First-principles data

Na2GeTeO6 (P-31c) by r2SCAN with spin–orbit coupling -> VB spin splitting 0.00 meV, valence-band spin-splitting constant 0.00 eV Å, spin-orbit-induced spin splitting in the conduction band 0.00 meV, conduction band spin splitting parameter αc 0.00 eV Å
Ca4ReN5 (I4) by r2SCAN with spin–orbit coupling -> VB spin splitting 21 meV, valence-band spin-splitting constant 0.20 eV Å, spin-orbit-induced spin splitting in the conduction band 100 meV
Ra2YBiO6 (Fm-3m) by r2SCAN with spin–orbit coupling -> VB spin splitting 0.00 meV, valence-band spin-splitting constant 0.00 eV Å, spin-orbit-induced spin splitting in the conduction band 0.00 meV, conduction band spin splitting parameter αc 0.00 eV Å
Ta2O5 (ditantalum pentoxide) (Cm) by r2SCAN with spin–orbit coupling -> VB spin splitting 5 meV, spin-orbit-induced spin splitting in the conduction band 62 meV
BaCuCl3 (P2_1/c) by r2SCAN with spin–orbit coupling -> VB spin splitting 0.00 meV, valence-band spin-splitting constant 0.00 eV Å, spin-orbit-induced spin splitting in the conduction band 0.00 meV, conduction band spin splitting parameter αc 0.00 eV Å
Ga2SeS2 (Cc) by r2SCAN with spin–orbit coupling -> VB spin splitting 12 meV, spin-orbit-induced spin splitting in the conduction band 0.00 meV, conduction band spin splitting parameter αc 0.18 eV Å
LaSb3Te6 (P21/m) by r2SCAN with spin–orbit coupling -> VB spin splitting 0.00 meV, valence-band spin-splitting constant 0.00 eV Å, spin-orbit-induced spin splitting in the conduction band 0.00 meV, conduction band spin splitting parameter αc 0.00 eV Å
Ba2YTaS6 (Fm-3m) by r2SCAN with spin–orbit coupling -> VB spin splitting 0.00 meV, valence-band spin-splitting constant 0.00 eV Å, split-off gap in the conduction band 0.21 eV, spin-orbit-induced spin splitting in the conduction band 0.00 meV, conduction band spin splitting parameter αc 0.00 eV Å
BaTa2O6 (barium metatantalate) (P4/mmm) by r2SCAN with spin–orbit coupling -> VB spin splitting 0.00 meV, valence-band spin-splitting constant 0.00 eV Å, spin-orbit-induced spin splitting in the conduction band 0.00 meV, conduction band spin splitting parameter αc 0.00 eV Å
HgAs2 (P-3m1) by r2SCAN with spin–orbit coupling -> VB spin splitting 0.00 meV, valence-band spin-splitting constant 0.00 eV Å, spin-orbit-induced spin splitting in the conduction band 0.00 meV, conduction band spin splitting parameter αc 0.00 eV Å
AgTaF6 (C2/m) by r2SCAN with spin–orbit coupling -> VB spin splitting 0.00 meV, valence-band spin-splitting constant 0.00 eV Å, spin-orbit-induced spin splitting in the conduction band 0.00 meV, conduction band spin splitting parameter αc 0.00 eV Å
PbPt(PO4)2 (C2/m) by r2SCAN with spin–orbit coupling -> VB spin splitting 0.00 meV, valence-band spin-splitting constant 0.00 eV Å, spin-orbit-induced spin splitting in the conduction band 0.00 meV, conduction band spin splitting parameter αc 0.00 eV Å
SbNS2F6 (C2/m) by r2SCAN with spin–orbit coupling -> VB spin splitting 0.00 meV, valence-band spin-splitting constant 0.00 eV Å, spin-orbit-induced spin splitting in the conduction band 0.00 meV, conduction band spin splitting parameter αc 0.00 eV Å
Cu2SnTe2 (C2/c) by r2SCAN with spin–orbit coupling -> VB spin splitting 0.00 meV, valence-band spin-splitting constant 0.00 eV Å, spin-orbit-induced spin splitting in the conduction band 0.00 meV, conduction band spin splitting parameter αc 0.00 eV Å
CsYZnCl6 (P312) by r2SCAN with spin–orbit coupling -> VB spin splitting 12 meV, valence-band spin-splitting constant 0.10 eV Å, spin-orbit-induced spin splitting in the conduction band 0.00 meV
BaMgAsH (P3m1) by r2SCAN with spin–orbit coupling -> VB spin splitting 0.00 meV, spin-orbit-induced spin splitting in the conduction band 20 meV
SrAgBiF6 (P4_2nm) by r2SCAN with spin–orbit coupling -> VB spin splitting 19 meV, spin-orbit-induced spin splitting in the conduction band 41 meV, conduction band spin splitting parameter αc 0.39 eV Å
C7H16ClNO4 (P2_1) by r2SCAN with spin–orbit coupling -> VB spin splitting 5 meV, spin-orbit-induced spin splitting in the conduction band 0.00 meV
ordered Rb0.25Na0.75CaBr3 (Im-3) by r2SCAN with spin–orbit coupling -> VB spin splitting 0.00 meV, valence-band spin-splitting constant 0.00 eV Å, spin-orbit-induced spin splitting in the conduction band 0.00 meV, conduction band spin splitting parameter αc 0.00 eV Å
Sr6N3I2Cl (P-3m1) by r2SCAN with spin–orbit coupling -> VB spin splitting 0.00 meV, valence-band spin-splitting constant 0.00 eV Å, spin-orbit-induced spin splitting in the conduction band 0.00 meV, conduction band spin splitting parameter αc 0.00 eV Å
C14H18O2 (P-1) by r2SCAN with spin–orbit coupling -> VB spin splitting 0.00 meV, valence-band spin-splitting constant 0.00 eV Å, spin-orbit-induced spin splitting in the conduction band 0.00 meV, conduction band spin splitting parameter αc 0.00 eV Å
C17H12Cl2N2O2Pb (P-1) by r2SCAN with spin–orbit coupling -> VB spin splitting 0.00 meV, valence-band spin-splitting constant 0.00 eV Å, spin-orbit-induced spin splitting in the conduction band 0.00 meV, conduction band spin splitting parameter αc 0.00 eV Å
C2H4N4 (Cc) by r2SCAN with spin–orbit coupling -> VB spin splitting 1 meV, spin-orbit-induced spin splitting in the conduction band 0.00 meV
Y2OBr3 (C2/m) by r2SCAN with spin–orbit coupling -> VB spin splitting 0.00 meV, valence-band spin-splitting constant 0.00 eV Å, spin-orbit-induced spin splitting in the conduction band 0.00 meV, conduction band spin splitting parameter αc 0.00 eV Å
C10H10O4S2 (P-1) by r2SCAN with spin–orbit coupling -> VB spin splitting 0.00 meV, valence-band spin-splitting constant 0.00 eV Å, spin-orbit-induced spin splitting in the conduction band 0.00 meV, conduction band spin splitting parameter αc 0.00 eV Å
NaGaSeS (I2_12_12_1) by r2SCAN with spin–orbit coupling -> VB spin splitting 8 meV, valence-band spin-splitting constant 0.14 eV Å, spin-orbit-induced spin splitting in the conduction band 0.00 meV
Na3Ba2SrAs2P (Amm2) by r2SCAN with spin–orbit coupling -> VB spin splitting 0.00 meV, valence-band spin-splitting constant 0.09 eV Å, spin-orbit-induced spin splitting in the conduction band 0.00 meV
NaBeB3O6 (Pna2_1) by r2SCAN with spin–orbit coupling -> VB spin splitting 0.00 meV, spin-orbit-induced spin splitting in the conduction band 0.00 meV
K4V2O7 (tetrapotassium divanadate) (C2/m) by r2SCAN with spin–orbit coupling -> VB spin splitting 0.00 meV, valence-band spin-splitting constant 0.00 eV Å, spin-orbit-induced spin splitting in the conduction band 0.00 meV, conduction band spin splitting parameter αc 0.00 eV Å
Tl2CuI3 (Pnnm) by r2SCAN with spin–orbit coupling -> VB spin splitting 0.00 meV, valence-band spin-splitting constant 0.00 eV Å, spin-orbit-induced spin splitting in the conduction band 0.00 meV, conduction band spin splitting parameter αc 0.00 eV Å
C12H26N2O10 (P-1) by r2SCAN with spin–orbit coupling -> VB spin splitting 0.00 meV, valence-band spin-splitting constant 0.00 eV Å, spin-orbit-induced spin splitting in the conduction band 0.00 meV, conduction band spin splitting parameter αc 0.00 eV Å
GeS (germanium(II) sulfide) (Imm2) by r2SCAN with spin–orbit coupling -> VB spin splitting 0.00 meV, spin-orbit-induced spin splitting in the conduction band 0.00 meV